Formula	Case	Theory	Bader charge of the reacting F atom at the transition state [e]	Bader charge of the reacting Ru atom at the transition state [e]	Bader charge of the reacting C atom at the transition state [e]
TiN(111), with a full layer of F in the places of the next N	reaction Ru(dmbd)(CO)3 → Ru(dmbd)(CO)2* + CO (Ru(dmbd)(CO)3 = tricarbonyl(2,3-dimethylbutadiene)ruthenium), 0.93 nm² cell	r2SCAN+rVV10	-0.81	0.79	1.18